Computed values

compound & symmetry & system & theory & remark & result \\
\hline
hexagonal SiC & P6_3mc, #186 & Cu_Si at the Si core of the Frank partial bounding an intrinsic stacking fault, 4H, 1/4[0001] Burgers vector, ⟨11-20⟩ line, (0001) fault, lowest core configuration found, one defect per 12.3 Å of dislocation line & HSE06 on r2SCAN geometries & the same calculation in r2SCAN missed its lab check in Si; the clean core has a lower form, which was corrected for & binding energy to the dislocation (positive if they attract, charge -1) 3.20 eV; binding energy to the dislocation (positive if they attract, charge 0) 3.44 eV \\
cubic GaAs & F-43m, #216 & O in an interstitial site at the As core of the sessile vacancy-type Frank partial, b = 1/3⟨111⟩, line direction ⟨110⟩, stacking fault on (111), lowest-energy core structure found, one defect per 16.0 Å of dislocation line & DFT-r2SCAN & this method missed its lab check in Si & binding energy to the dislocation (positive if they attract, charge 0) 1.29 eV; binding energy to the dislocation (positive if they attract, charge -2) 1.55 eV \\